Simulation summary

α-cristobalite SiO2(101) surface with 4.9 single silanol groups per nm², surface O atom (bonded to Si, and to Ru of the adsorbate; accepting an H bond from O; 0.4 Å below the adsorbate-free surface's top heavy atom) beside the adsorbed product of the step O-Ru(C5H5)* + N2H4 → O-Ru(NHNH2)* + CpH (earlier: RuCp2 binds at O-H and loses Cp as CpH), adsorbed at a surface density of 0.61 × 10¹⁴ per cm² by r2SCAN+rVV10 (remark: the product may have lower forms) => O-Si bond distance 1.60 angstrom, surface–adsorbate O–Ru bond length 2.07 angstrom, r(H···A) as hydrogen-bond acceptor from O–H 2.16 angstrom